bare Cu(111) against ZrO$_{2}$(-111) (monoclinic, hydroxylated, 4.5 bridging OH per nm²), initial uptake of bis(cyclopentadienyl)dimethylhafnium with no inhibitor, 10 Pa precursor partial pressure
functional: transition-state theory on r2SCAN+rVV10 (no better than guessing on published processes)
remark: this method missed its lab check on sticking probabilities; first steps on ideal surfaces, not a film's selectivity; the limits are for a further step that takes 1 s or no time; this approach missed its lab check on selectivity; uptake on Cu(111) may be too high
lower estimate of log10 of the relative uptake rate, Cu(111) vs. ZrO$_{2}$, at T = 150 °C: -6.3
lower estimate of log10 of the relative uptake rate, Cu(111) vs. ZrO$_{2}$, at T = 250 °C: -5.6
lower estimate of log10 of the relative uptake rate, Cu(111) vs. ZrO$_{2}$, at T = 350 °C: -4.6
upper limit of log10(R_Cu(111)/R_ZrO$_{2}$) for uptake at 150 °C: -2.3